DFT results

formula & symmetry & system & functional & result \\
\hline
BaYAu2 & P4/mmm & in the unit cell of BaCaAu2 & DFT (PBEsol) & phonon-limited resistivity at 300 K 28 μΩ cm \\
PtAl7 & Fm-3m & - & PET-OMat-S (machine-learned potential) & bulk modulus 83 GPa \\
WAlO4 & C2/m & shear strain of +4.5% between the [100] and [010] directions & SCAN0 & theoretical smallest direct gap 3.391 eV \\
BaAg2F8 & I422 & - & DFT (PBEsol) & formation energy -1.9 eV per atom \\
MgGeSbAsO8 & Cm & - & r2SCAN+rVV10 & electron effective mass 0.36 electron masses \\
Mo2Rh & I4/mmm & - & RPA@r2SCAN & formation energy 0.0 eV per atom \\
Cu2Al2SeTe3 & C2 & - & DFT (r2SCAN) & volume 26 Å³ per atom \\
In4AsBi3 & P-43m & - & DFT (r2SCAN) & lowest optical phonon at the zone centre (negative if imaginary) 27.83 cm⁻¹ \\
La2RhSe & P4/mmm & - & r2SCAN+SOC & density of states within about 0.2 eV of the Fermi level 0.745 states/eV per atom; mean Fermi velocity 4.218 10⁵ m/s \\
In2GaAlSb4 & P-4m2 & - & hybrid DFT (HSE06) & theoretical smallest direct gap 0.768 eV \\
Ta3NbN4O4 & Cm & - & DFT (PBEsol) & transverse speed of sound in a polycrystal 3.031 km/s; elastic Debye temperature 428.0 K \\
layered lithium niobite & - & - & MN12-SX & theoretical smallest direct gap 2.535 eV \\